Computed values

[PBE0@PBE] HfSe2, two-dimensional crystal, parallel-stacked bilayer, Se on top of Se: calculated E_g = 1.85 eV
[LDA] monoclinic PdBrCl [Cc], (1,1) superlattice: calculated E_g = 0.49 eV
[r2SCAN] orthorhombic SnGe2 [Imma]: calculated E_g = 0.00 eV
[HSE06@PBE] monoclinic HfSnCl8 [P2], (1,1) superlattice: calculated E_g = 3.84 eV
[PBEsol] monoclinic In2Al2P2BiSb [Pc], (2,2) superlattice: calculated E_g = 0.00 eV
[GW (G0W0 from PBEsol)] cubic CsSnBr3 [Pm-3m]: calculated E_g = 1.26 eV
[PBE] monoclinic Ni2Pt2GeSi3 [Pm], (1,1) superlattice: calculated E_g = 0.00 eV
[HSE06] Sn4TeSSe2 [P4/mmm], 1 + 1 superlattice (remark: doubtful: the step to a band edge, which was taken from another method's bands, may not hold here): calculated E_g = 0.00 eV
[rSCAN] WSSe, two-dimensional crystal, parallel bilayer, S-on-W stacking: calculated E_g = 1.19 eV
[PBEsol] rhombohedral Hg2PbGeO6 [R-3], (1,1) superlattice: calculated E_g = 0.00 eV
[PBE0@PBE] monoclinic AlInN2 [Cm]: calculated E_g = 2.76 eV; vs observed: Al0.5In0.5N (alloy, wurtzite, P63mc): optical gap = 2.56 eV (film, sputtered on sapphire, degenerate n-type 10^20-10^21 cm-3, Burstein-Moss shifted)
[LDA] orthorhombic TaNbCS [Imm2]: calculated E_g = 0.00 eV
[PBE] trigonal LiTi2O3 [P-3m1]: calculated E_g = 0.00 eV
[PBE] HfTaNb2C4 [P-6m2], 1 + 1 superlattice: calculated E_g = 0.00 eV
[r2SCAN] orthorhombic AgCu3Ni2AlSn [Pmm2], (1,1) superlattice: calculated E_g = 0.00 eV
[PBE+D3(BJ)] BiSbSe2Te, two-dimensional crystal, parallel-stacked bilayer, Se on top of Se: calculated E_g = 0.73 eV